DFT results

rVV10 gives Sc4SSe3Te2 (R3m) (remark: without LO-TO splitting) a highest phonon wavenumber at q = 0 (without LO–TO splitting) of 291 cm^-1.